crystal, case, method, remark, minimum energy thermochemically required for the reaction at 0 K [eV]
gas-phase electron-impact dissociative ionization e + BH2(NiPr2) → BH2⁺ + NiPr2 + 2e, -, PBE0-D3(BJ)//ωB97X-D3(BJ), not checked against measurements, 13.86
gas-phase dissociative electron attachment e⁻ + AlMe3(AsH3) → AlMe2(AsH3)⁻ (as loosely held pieces) + CH3, -, ωB97M-V//ωB97X-D3(BJ), not checked against measurements, 2.87
gas-phase dissociative ionization e⁻ + Rh(iPr-amd)(C2H4) → Rh(iPr-amd)⁺ + C2H4 + 2 e⁻, "iPr-amd: N,N'-diisopropylacetamidinato", B2GP-PLYP-D3(BJ)//ωB97X-D3(BJ), not checked against measurements, 8.26
gas-phase dissociative ionization e⁻ + InF3(NCMe) → InF3⁺ + MeCN + 2 e⁻, NCMe: acetonitrile, CCSD(T)//ωB97X-D3(BJ), not checked against measurements, 14.38